First-principles data

With PBEsol, we obtain for the point defect Cu_{Si} in C-type Lu2Si2O7 (1 in 6) a substitutional energy of 10.3 eV.
With vdW-DF2, we obtain for the point defect F_{O} in SrZnO2 in #152 (1 in 18) (remark: doubtful: it includes the strain energy of another functional's geometry) a substitutional energy of 0.0 eV.
Calculations on the point defect Na_{Hf} in NaCl-type HfC (1 in 16) with PBEsol yield a substitutional energy of 7.3 eV.
With HSE06, we obtain for the point defect Sb_{P} in Sc2PAs in #166 (1 in 13) a substitutional energy of 1.6 eV.
Calculations on the point defect In_{Au} in Pt2Au2Cu3 in #2 (1 in 8) with BEEF-vdW (remark: doubtful: it includes the strain energy of another functional's geometry) yield a substitutional energy of -0.5 eV.
Calculations on the point defect Si_{As} (6-fold site) in SrCaZnAs2 in #36 (1 in 12) with r²SCAN yield a substitutional energy of 2.5 eV.
With PBEsol, we obtain for Zr substituting for Sc (site 1 of 3) in ScAlN2 in P4mm (1 in 12) a substitutional energy of 0.5 eV.
With HSE06, we obtain for Ga substituting for In in Pd7In in Fm-3m (1 in 4) a substitutional energy of 0.0 eV.
With r²SCAN, we obtain for the point defect S_{C} (site 2 of 3) in Zr4Ta2C5 in #12 (1 in 15) a substitutional energy of -0.1 eV.
With r2SCAN+SOC, we obtain for the point defect P_{Se} in Pd3Se2 in #146 (1 in 14) (remark: doubtful: it includes the strain energy of another functional's geometry) a substitutional energy of -0.2 eV.
Calculations on the point defect Cd_{Sc} in B2 ScAu (1 in 16) with PBEsol yield a substitutional energy of 0.7 eV.
With PBEsol, we obtain for the point defect Bi_{W} in Cr2Ti2WC5 in #166 (1 in 4) a substitutional energy of 8.0 eV.
Calculations on the point defect Fe_{Ti} (15-fold site) in Ti5Si3 in #193 (1 in 20) with SevenNet-l3i5 (machine-learned potential) yield a substitutional energy of 1.5 eV.
With r²SCAN, we obtain for the point defect C_{B} (6-fold site) in orthorhombic FeB4 (1 in 32) a substitutional energy of 1.7 eV.
Calculations on the point defect O_{H} in a sheet of LuHCl (1 in 8) with PBEsol (remark: doubtful) yield a substitutional energy of -4.7 eV.
With LDA, we obtain for the point defect Ag_{Pt} in PtAu3 in #187 (1 in 9) (remark: doubtful: it includes the strain energy of another functional's geometry) a substitutional energy of 0.1 eV.